DFT results

formula & symmetry & system & theory & remark & result \\
\hline
atomic F adsorbed on bare tetragonal SrTiO3(001), SrO-ended & - & surface concentration 0.83E14 cm-2 & rev-vdW-DF2//r²SCAN+rVV10 & not checked against measurements; the real surface's reconstruction is left out & energy of adsorption, negative when adsorption is favorable -3.40 eV; binding energy relative to ½ F$_{2}$ (negative = more stable than ½ F$_{2}$) -2.23 eV \\
B-doped SiGe (F-43m, 3.7×10²⁰ cm⁻³, 1.56% of Si sites substituted) & - & atomically ordered alloy, neutral dopants on a regular lattice, r2SCAN cell of the dopant-free crystal, SOC off & TASK on r²SCAN geometries & not checked against measurements & M$_{rms}$·V$_{cell}$ for dopant scattering of holes (q = 0.49 Å⁻¹, states 0.26 eV from E$_{v}$) 23 eV Å³ \\
InGaZnO4 & P2/m & vacancy of Ga next to interstitial H, with its cations ordered, net spin 1 μB at charge +1 and 0 μB at charge 0 & HSE06 + one-dimensional multiphonon theory & one charge is never the lowest (negative U); the carrier changes its orbital on the way; from an extrapolated curve; such values missed their lab check badly, and real capture can be far faster & direct NMP hole capture cross section, 300 K, charge state 0 3.6e-15 cm²; direct NMP hole capture cross section, 150 K, charge state 0 5.4e-15 cm²; direct NMP hole capture cross section, 450 K, charge state 0 2.6e-15 cm²; hole capture coefficient C$_{p}$ at room temperature by direct multiphonon capture, initial charge state 0 2.9e-08 cm³/s; activation energy of the hole capture cross section near 300 K for charge state 0 -0.02 eV \\
non-crystalline SiCN hydrogenated to 39 at.% H (cell formula Si$_{36}$N$_{22}$C$_{28}$H$_{54}$) & - & one Kr atom, guest stationary in the most stable position of one cell, its centre 2.82 Å from the nearest atom of the empty glass, nearest guest–host pair Kr–H at 2.85 Å & r²SCAN+rVV10 & the glass is a bond-switching model & net Bader charge of the krypton atom 0.00 e; max. atomic displ. (host atoms) 0.08 Å; host strain energy 0.00 eV \\